At the DFT (PBE) level, BaSrTa2O6 (space group P4/mmm) shows a formation enthalpy of -2.87 eV/atom.